First-principles data

monoclinic NaAlSe2 (space group #5) by r2SCAN (remark: without LO-TO splitting) -> highest optical phonon frequency at Γ 443 1/cm
rhombohedral Li2MgHgF6 (space group #146), uniaxial strain ε = +3% along [0001] by PBEsol (remark: without LO-TO splitting) -> highest optical phonon frequency at Γ 436 1/cm
MgZnSn2As4 (space group I-4) by PBEsol (remark: without LO-TO splitting) -> highest optical phonon frequency at Γ 302 1/cm
tetragonal LaTeBr (space group #129) by PBEsol (remark: without LO-TO splitting) -> highest optical phonon frequency at Γ 172 1/cm
tetragonal VAuGa2 (space group #123) by PET-OMat-S (machine-learned potential) (remark: without LO-TO splitting) -> highest optical phonon frequency at Γ 272 1/cm
Cu3AsSe3S (space group R3m) by r2SCAN (remark: without LO-TO splitting) -> highest optical phonon frequency at Γ 296 1/cm
tetragonal TaIrPtNi (space group #119) by PBEsol (remark: without LO-TO splitting) -> highest optical phonon frequency at Γ 209 1/cm
orthorhombic CsVS3 (space group #20) by PET-OMat-S (machine-learned potential) (remark: without LO-TO splitting) -> highest optical phonon frequency at Γ 495 1/cm
orthorhombic Zn2CdS2Se (space group #36) by PBEsol (remark: without LO-TO splitting) -> highest optical phonon frequency at Γ 324 1/cm
tetragonal LiAg2SbS4 (space group #82), uniaxial strain ε = +0.5% along [110] by HSE06 (remark: without LO-TO splitting) -> highest optical phonon frequency at Γ 366 1/cm
tetragonal Zr2MoPd (space group #123) by r2SCAN (remark: without LO-TO splitting) -> highest optical phonon frequency at Γ 231 1/cm
tetragonal AgCuZn4 (space group #123) by PBEsol (remark: without LO-TO splitting) -> highest optical phonon frequency at Γ 222 1/cm
Ag4TiTe4 (space group I-42m) by r2SCAN (remark: without LO-TO splitting) -> highest optical phonon frequency at Γ 247 1/cm
tetragonal CdZn3Te4 (space group #115), -1.6% isotropic strain within the (001) plane by PBEsol (remark: without LO-TO splitting) -> highest optical phonon frequency at Γ 198 1/cm
cubic AlScIrPt (space group #216) by PBEsol (remark: without LO-TO splitting) -> highest optical phonon frequency at Γ 299 1/cm
Al2Se5 (space group C2/m), -3% uniaxial strain along [010] by rVV10 (remark: without LO-TO splitting) -> highest optical phonon frequency at Γ 432 1/cm